Simulation summary

WMo4S10 [Cm], +3% (100) biaxial strain, out-of-plane dimension fixed; PBE+D3(BJ); mean NN distance: 2.415 Å; smallest first-neighbour distance of molybdenum: 2.411 Å; distance from molybdenum to the furthest atom in its first coordination sphere: 2.428 Å